{"compound": "RhCuAl₂", "space_group": "#156", "method": "optB88-vdW", "mean Fermi velocity [10⁵ m/s]": 5.455}